{"formula": "Na2MgHfSe4", "sg": "P2/m, No. 10", "xc": "r2SCAN shifted to the HSE06 gap", "refractive index for 589 nm light polarised parallel to the b-axis": 2.39, "index of refraction at 589 nm for light polarized 32° from the c-axis": 2.55, "n (λ = 589 nm, E at 14° to a)": 2.82}
{"formula": "MnFe2Sb2(PO4)6", "sg": "R-3, No. 148", "xc": "r2SCAN+U shifted to the HSE06 gap", "n(E ⊥ c) at 589 nm": 1.73, "RI at 589 nm (along c)": 1.75}
{"formula": "K2CaCdBi2", "sg": "Ibam, No. 72", "xc": "r2SCAN+rVV10 shifted to the HSE06 gap", "index of refraction along a at a wavelength of 589 nm": 4.08, "refractive index for 589 nm light polarised parallel to the b-axis": 3.72, "RI at 589 nm (along c)": 4.19}
{"formula": "RbTlY2S4", "sg": "P-6m2", "xc": "r2SCAN shifted to the HSE06 gap+SOC", "n(E ⊥ c) at 589 nm": 2.48, "RI at 589 nm (along c)": 2.50}
{"formula": "C15H12N2O", "sg": "P-1, No. 2", "xc": "r2SCAN+rVV10 shifted to the HSE06 gap", "real part of the refractive index at 589 nm with the electric field 56° off the b axis": 1.67, "index of refraction at 589 nm for light polarized 33° from the c-axis": 1.96, "n (λ = 589 nm, E at 41° to a)": 2.08}
{"formula": "Rb2PbGeO4", "sg": "Pmmn, No. 59", "xc": "r2SCAN shifted to the HSE06 gap", "index of refraction along a at a wavelength of 589 nm": 1.88, "refractive index for 589 nm light polarised parallel to the b-axis": 1.93, "RI at 589 nm (along c)": 1.87}
{"formula": "Ba2BiGa11O20", "sg": "Cm", "xc": "r2SCAN shifted to the HSE06 gap+SOC", "refractive index for 589 nm light polarised parallel to the b-axis": 1.88, "n (λ = 589 nm, E at 34° to a)": 1.88, "index of refraction at 589 nm for light polarized 52° from the c-axis": 1.90}
{"formula": "Si", "sg": "Pbam", "xc": "r2SCAN shifted to the HSE06 gap", "index of refraction along a at a wavelength of 589 nm": 4.08, "refractive index for 589 nm light polarised parallel to the b-axis": 3.85, "RI at 589 nm (along c)": 3.80, "lab value": "Si (Fd-3m): refractive index = 3.42 (infrared), refractive index = 3.5 (mid-infrared)"}
{"formula": "rubidium hexafluoroniobate", "sg": "R-3, No. 148", "xc": "r2SCAN shifted to the HSE06 gap", "n(E ⊥ c) at 589 nm": 1.53, "RI at 589 nm (along c)": 1.55}
{"formula": "Na2Li2MnO4", "sg": "C2/m, No. 12", "xc": "r2SCAN+U shifted to the HSE06 gap", "n (λ = 589 nm, E at 22° to a)": 1.92, "refractive index for 589 nm light polarised parallel to the b-axis": 2.09, "index of refraction at 589 nm for light polarized 60° from the c-axis": 2.11}
{"formula": "AgAl2OCl5", "sg": "Pbca", "xc": "r2SCAN shifted to the HSE06 gap", "index of refraction along a at a wavelength of 589 nm": 1.65, "refractive index for 589 nm light polarised parallel to the b-axis": 1.67, "RI at 589 nm (along c)": 1.66}
{"formula": "AgPbPuCl6", "sg": "P4_2nm, No. 102", "xc": "r2SCAN+rVV10 shifted to the HSE06 gap", "n(E ⊥ c) at 589 nm": 1.84, "RI at 589 nm (along c)": 1.87}
{"formula": "C5H7N2O3PZn", "sg": "P21/c", "xc": "r2SCAN+rVV10 shifted to the HSE06 gap", "index of refraction at 589 nm for light polarized 34° from the c-axis": 1.65, "refractive index for 589 nm light polarised parallel to the b-axis": 1.76, "n (λ = 589 nm, E at 56° to a)": 1.95}
{"formula": "PbMgCdO4", "sg": "Imma, No. 74", "xc": "r2SCAN shifted to the HSE06 gap", "index of refraction along a at a wavelength of 589 nm": 2.29, "refractive index for 589 nm light polarised parallel to the b-axis": 2.31, "RI at 589 nm (along c)": 2.33}
{"formula": "Pb2CoPuO8", "sg": "P2/m, No. 10", "xc": "r2SCAN shifted to the HSE06 gap", "n (λ = 589 nm, E at 41° to a)": 2.45, "index of refraction at 589 nm for light polarized 41° from the c-axis": 2.53, "refractive index for 589 nm light polarised parallel to the b-axis": 2.87}
{"formula": "CaPu2B10O19", "sg": "C2", "xc": "r2SCAN shifted to the HSE06 gap", "refractive index for 589 nm light polarised parallel to the b-axis": 1.67, "n (λ = 589 nm, E at 39° to a)": 1.67, "index of refraction at 589 nm for light polarized 40° from the c-axis": 1.71}
{"formula": "Sr3CuRhO6", "sg": "C2/c", "xc": "r2SCAN shifted to the HSE06 gap", "n (λ = 589 nm, E at 43° to a)": 0.75, "refractive index for 589 nm light polarised parallel to the b-axis": 1.80, "index of refraction at 589 nm for light polarized 41° from the c-axis": 1.98}
{"formula": "CsI4", "sg": "P21/c", "xc": "r2SCAN+rVV10 shifted to the HSE06 gap", "index of refraction at 589 nm for light polarized 43° from the c-axis": 1.86, "n (λ = 589 nm, E at 18° to a)": 3.25, "refractive index for 589 nm light polarised parallel to the b-axis": 3.36}
{"formula": "BiCo2BP2O10", "sg": "P2_1/m, No. 11", "xc": "r2SCAN+U shifted to the HSE06 gap", "index of refraction at 589 nm for light polarized 17° from the c-axis": 1.85, "refractive index for 589 nm light polarised parallel to the b-axis": 1.87, "n (λ = 589 nm, E at 35° to a)": 1.87}
{"formula": "UOI", "sg": "C2/m, No. 12", "xc": "r2SCAN+rVV10 shifted to the HSE06 gap", "n (λ = 589 nm, E at 18° to a)": 2.60, "index of refraction at 589 nm for light polarized 23° from the c-axis": 2.89, "refractive index for 589 nm light polarised parallel to the b-axis": 3.20}
{"formula": "Sb2O2S", "sg": "P2_1/m, No. 11", "xc": "r2SCAN+rVV10 shifted to the HSE06 gap", "n (λ = 589 nm, E at 3° to a)": 2.26, "n (λ = 589 nm, E nearly ⊥ ab)": 2.56, "refractive index for 589 nm light polarised parallel to the b-axis": 2.74}
{"formula": "MgRh2O4", "sg": "Pnma", "xc": "r2SCAN shifted to the HSE06 gap", "index of refraction along a at a wavelength of 589 nm": 2.79, "refractive index for 589 nm light polarised parallel to the b-axis": 2.72, "RI at 589 nm (along c)": 2.78}
{"formula": "BaGeO2(OH)2", "sg": "Cc, No. 9", "xc": "r2SCAN shifted to the HSE06 gap", "refractive index n at 589 nm for polarisation normal to (100)": 1.69, "refractive index for 589 nm light polarised parallel to the b-axis": 1.70, "RI at 589 nm (along c)": 1.71}
{"formula": "KNbO(SeO3)2", "sg": "Cmc2_1, No. 36", "xc": "r2SCAN+rVV10 shifted to the HSE06 gap", "index of refraction along a at a wavelength of 589 nm": 1.91, "refractive index for 589 nm light polarised parallel to the b-axis": 2.08, "RI at 589 nm (along c)": 2.12}